Calculated properties

Crystal  System  Theory  Remark  Log10 of the net rate per site in s⁻¹, ignoring competing reactions (250 °C)  Log10 of the net rate per site in s⁻¹, ignoring competing reactions (400 °C)  Log10 of the net rate per site in s⁻¹, ignoring competing reactions (550 °C)
amorphous SiO$_{2}$ film surface with an areal OH density of 4.1/nm²  reaction O-H* + MoF6 → O-MoF5* + HF at a full inhibitor layer of butylphosphonic acid (bound by BuPO3H2 + OH* → PC4H10O3* + H2O; 3.4 per nm²), less one molecule per cell,, 1.45 nm² cell, gas at 10 Pa  transition-state theory on optB88-vdW//r2SCAN+rVV10  not checked against measurements; an unconfirmed saddle; one patch of a glass that a learned potential made; the separated products may be too high; the slab has a lower form; with estimated vibrations  -3.9  -3.2  -2.8